DFT results

## triclinic Cs<sub>2</sub>(O<sub>2</sub>)F<sub>6</sub> in P1, #1
r²SCAN shifted to the HSE06 gap results
refractive index n (λ → ∞): 1.81
optical permittivity ε<sub>opt</sub>: 3.28
refractive index at 589 nm: 1.99
birefringence in the long-wavelength limit: 0.643
Δn(589 nm): 0.865
Abbe number V<sub>d</sub>: 4.6

## orthorhombic EuInBr<sub>3</sub> (europium indium bromide) in Cmcm, #63
r²SCAN+rVV10 results
europium site moment: 6.88 Bohr magnetons